DFT results

Mg4Te3Se (P-43m); r2SCAN+D3(BJ); calculated smallest direct gap 2.792 eV